F in bcc Mo at the Σ = 3 symmetric tilt boundary, GB plane (111), rotation axis [1-10], most energetically favourable site, 1 impurity atom per 0.69 nm²; DFT-r2SCAN; shortest F-Mo distance from the solute: 2.21 Å; Q_Bader(F solute): -0.81 e; V_Voronoi of the F solute: 12.4 Å^3